DFT results

We ran r2SCAN+rVV10 on Cs2CaO2(010) (Ibam) and found that its ionisation energy is 2.8 eV.

When the (010) surface of RbW2O6 (Cmmm) is calculated with r2SCAN meta-GGA, the surface energy per unit area is 0.3 J/m².

We ran r2SCAN meta-GGA on YGa2Al(10-12) (P-3m1) and found that its E_vac − E_F is 3.8 eV.

When CuAsTe (P213) is calculated with r2SCAN meta-GGA, the incompressibility is 74 GPa.

We ran r2SCAN meta-GGA on ordered Mg0.75Zn0.25O(110) (P4/mmm) and found that its surface energy per unit area is 1.0 J/m².

When the (001) facet of cadmium thioaluminate (CdAl2S4) (I-42m) is calculated with r2SCAN+rVV10, the surface energy per unit area is 0.8 J/m².

When MnGeO4(010) (Cmmm) is calculated with HSE06, as a correction to r2SCAN+rVV10, the ionisation energy calculated with HSE06 is 8.84 eV and the HSE06 electron affinity of the most stable surface is 6.31 eV.

In the lab, Mg3(PO4)2 (P21/c) shows a formation enthalpy of -3780.7 kJ/mol, or -3.0142 eV/atom (298 K). We ran r2SCAN meta-GGA on Mg3(PO4)2 (Cmce) and found that its E_form is -2.8 eV per atom.